Calculated properties

Calculations on the (110) surface of RuGe (Pm-3m) (10.6 Å film) with rev-vdW-DF2 (remark: doubtful: it includes the strain energy of another functional's geometry) yield a specific surface energy of 1.37 J m-2.
With DFT (r2SCAN), we obtain for the (001) surface of PdTh (#62) (11.6 Å film) a specific surface energy of 1.45 J m-2.
With DFT (PBE), we obtain for the (100) surface of rutile MoO2 (P42/mnm) (11.5 Å film) (remark: doubtful: it includes the strain energy of another functional's geometry) a specific surface energy of 1.35 J m-2.
With PET-OMat-S (machine-learned potential), we obtain for the (10-10) surface of Sn2ZnNi (#164) (14.4 Å film) a specific surface energy of 0.73 J m-2.
With DFT (LDA), we obtain for the (11-20) surface of ilmenite-type magnesium metagermanate (#148) (5.0 Å film) (remark: doubtful: it includes the strain energy of another functional's geometry) a specific surface energy of 1.65 J m-2.
With DFT (PBE), we obtain for the (11-20) surface of CuCrS2 (R3m) (3.5 Å film) (remark: doubtful: it includes the strain energy of another functional's geometry) a specific surface energy of 0.44 J m-2.
With DFT (LDA), we obtain for the (101) surface of Na2Au (I4/mcm) (8.7 Å film) a specific surface energy of 0.49 J m-2.
With DFT (PBEsol), we obtain for the (110) surface of ordered W0.5Mo0.5N (#25) (9.1 Å film) a specific surface energy of 2.04 J m-2.
With DFT (r2SCAN), we obtain for the (0001) surface of C40 vanadium disilicide (#180) (10.5 Å film) (remark: doubtful: it includes the strain energy of another functional's geometry) a specific surface energy of 2.09 J m-2.
With MACE-MPA-0 (machine-learned potential), we obtain for the (100) surface of LaSi2TaO8 (I-4m2) (6.9 Å film) a specific surface energy of 0.48 J m-2.
With DFT (PBEsol), we obtain for the (11-20) surface of 4H-zinc sulfide (#186) (5.7 Å film) a specific surface energy of 0.55 J m-2.
Calculations on the (10-10) surface of hexagonal cadmium sulfide (18.1 Å film) with Stillinger-Weber (force field) yield a specific surface energy of 0.80 J m-2.
With DFT (PBE), we obtain for the (100) surface of AlGa2P2Sb (#119) (6.1 Å film) a specific surface energy of 0.66 J m-2.
Calculations on the (110) surface of V3GeN (#63) (11.5 Å film) with PET-OMAD-S (machine-learned potential) yield a specific surface energy of 2.34 J m-2.
Calculations on the (001) surface of ordered Ge0.5Si0.5O2 (#4) (7.1 Å film) with PBEsol+D3(BJ) (remark: doubtful: it includes the strain energy of another functional's geometry) yield a specific surface energy of 1.65 J m-2.
With DFT (PBEsol), we obtain for the (010) surface of Sn2V (#70) (4.7 Å film) a specific surface energy of 0.97 J m-2.
Calculations on the (001) surface of KO4Cl (Pnma) (11.2 Å film) with DFT (PBE) yield a specific surface energy of 0.10 J m-2.
With PET-MAD-S 1.6 (machine-learned potential), we obtain for the (001) surface of B20 AlPt (7.4 Å film) a specific surface energy of 1.56 J m-2.
Calculations on the (100) surface of hafnium oxide (#29) (10.5 Å film) with DFT (PBEsol) yield a specific surface energy of 1.54 J m-2.
Calculations on the (11-20) surface of ZnHgCdTe3 (#156) (6.7 Å film) with DFT (PBEsol) yield a specific surface energy of 0.25 J m-2.
Calculations on the (001) surface of MgZr2O5 (Cmcm) (10.4 Å film) with SevenNet-l3i5 (machine-learned potential) yield a specific surface energy of 1.36 J m-2.
With DFT (PBE), we obtain for the (001) surface of rock-salt TiN (Fm-3m) (6.3 Å film) (remark: doubtful: it includes the strain energy of another functional's geometry) a specific surface energy of 1.15 J m-2.
With PET-OMat-S (machine-learned potential), we obtain for the (101) surface of Zr2Si (I4/mcm) (10.3 Å film) a specific surface energy of 1.88 J m-2.
Calculations on the (010) surface of MnNbP (#62) (7.1 Å film) with LDA (VWN) (remark: doubtful: it includes the strain energy of another functional's geometry) yield a specific surface energy of 3.13 J m-2.